Calculated properties

compound & symmetry & case & functional & remark & highest phonon wavenumber at q = 0 (without LO–TO splitting) [cm^-1] \\
\hline
Nb$_{3}$CuAu$_{2}$Zn$_{6}$ & Cmmm, No. 65 & -3.6% uniaxial strain along [010] & DFT-PBEsol & without LO-TO splitting & 242 \\